Computed values

With r2SCAN, we obtain for the (100) surface of Hf3In4 [P4/mbm] (15.2 Å film) a γ_surf of 1.4 J/m².

With r2SCAN, we obtain for a (001)-oriented surface of CrW [Imma] (film thickness 17.0 Å) a γ_surf of 3.4 J/m².

Calculations on a (001)-oriented surface of Cu6Ni5Rh [P2/m] (film thickness 12.3 Å) with r2SCAN (remark: doubtful) yield a γ_surf of 1.8 J/m².

With HISS+SOC, we obtain for a (110)-oriented surface of α-Cl4Th (film thickness 9.1 Å) (remark: doubtful: it includes the strain energy of another functional's geometry) a γ_surf of 0.2 J/m².

With GAM, we obtain for a (010)-oriented surface of BaGe2Ru2 [Fddd] (film thickness 7.9 Å) (remark: doubtful: it includes the strain energy of another functional's geometry) a γ_surf of 1.2 J/m².

With mBEEF, we obtain for the (110) surface of LaPd2GeSb [P4/nmm] (6.7 Å film) (remark: doubtful: it includes the strain energy of another functional's geometry) a γ_surf of 1.1 J/m².

Calculations on a (0001)-oriented surface of Mg3Sc3Y [P63/m] (film thickness 13.1 Å) with PBEsol yield a γ_surf of 1.1 J/m².

With mBEEF, we obtain for a (111)-oriented surface of CIn2Ni6 [Fm-3m] (film thickness 17.3 Å) (remark: doubtful: it includes the strain energy of another functional's geometry) a γ_surf of 1.3 J/m².

With rMS-RPBEl, we obtain for a (010)-oriented surface of Ca3Pt4Si2 [C2/m] (film thickness 4.2 Å) (remark: doubtful: it includes the strain energy of another functional's geometry) a γ_surf of 1.0 J/m².

Calculations on the (110) surface of Rh2ZnGe [Fm-3m] (10.6 Å film) with optB86b-vdW (remark: doubtful: it includes the strain energy of another functional's geometry) yield a γ_surf of 1.4 J/m².

Calculations on a (110)-oriented surface of Fe4MoV5 [P4/mmm] (film thickness 4.1 Å) with PBEsol yield a γ_surf of 2.7 J/m².

With r2SCAN, we obtain for a (10-10)-oriented surface of LuPtSn [P-62m] (film thickness 12.8 Å) a γ_surf of 1.4 J/m².

Calculations on the (11-20) surface of SrUO4 [R-3m] (5.8 Å film) with PBEsol yield a γ_surf of 0.9 J/m².

Calculations on a (100)-oriented surface of RuSn2 [I4/mcm] (film thickness 12.7 Å) with r2SCAN+SOC yield a γ_surf of 1.1 J/m².

With HSE12s, we obtain for a (100)-oriented surface of Cl3CsSr [P4/mbm] (film thickness 3.9 Å) (remark: doubtful: it includes the strain energy of another functional's geometry) a γ_surf of 0.2 J/m².

Calculations on a (110)-oriented surface of MgZn2Zr [Fm-3m] (film thickness 6.9 Å) with r2SCAN+D3(BJ) yield a γ_surf of 1.6 J/m².